Calculated properties

* AsSc<sub>5</sub>Se<sub>5</sub> (C2/m): phonons alone in r²SCAN, at 300 K electronic mean free path ℓ at T = 300 K calculated with r²SCAN 8.4 nm
* BiPtSe (P213): phonons alone in r²SCAN, at 300 K electronic mean free path ℓ at T = 300 K calculated with r²SCAN 5.6 nm